Mg8Te3SSe4 (space group #166) by HSE06 hybrid DFT (remark: doubtful: it includes the strain energy of another functional's geometry) -> alloy formation enthalpy from the R-3m parent compounds Mg2SSe and Mg2TeSe 27.85 meV per atom